Computed values

According to optB88-vdW//rev-vdW-DF2, CH₃CH₂OH* → CH₂CH₂OH* + H* on Ru(0001) precovered with 1.3 dmbd nm⁻² (1.59 nm² cell, dmbd: 2,3-dimethylbutadiene) (remark: the same calculation in rev-vdW-DF2 missed its lab check on clean surfaces' barriers; the clean surface's cell may differ in width) has an energy of the transition state less that on the clean surface, both relative to the gas of 0.13 eV.

According to rev-vdW-DF2, the dissociation of adsorbed SiH(CH₃)₃ to adsorbed Si(CH₃)₃ and H on Mo(110) with 2.3 preadsorbed acetylacetonate ligands per nm² (1.75 nm² cell, acac: acetylacetonate) (remark: this method missed its lab check on clean surfaces' barriers; the layer has a lower arrangement that the search missed; the clean surface's value is doubtful; the clean surface's cell may differ in width) has an energy of the transition state less that on the clean surface, both relative to the gas of 0.36 eV.

At the r2SCAN+rVV10//rev-vdW-DF2 level, the reaction Zn(C₂H₅)₂* → Zn(C₂H₅)* + C₂H₅* on Ir(111) precovered with 3.1 acac per nm² (1.61 nm² cell, acac: acetylacetonate) (remark: the same calculation in rev-vdW-DF2 missed its lab check on clean surfaces' barriers; the layer has a lower arrangement that the search missed; the layer rearranges into a higher form than its reference, and a lower one may exist; the search may have missed a lower arrangement of the layer; getting through the layer probably has a higher barrier; it binds differently on the clean surface; the clean surface's cell may differ in width) shows an energy of the transition state less that on the clean surface, both relative to the gas of 1.99 eV.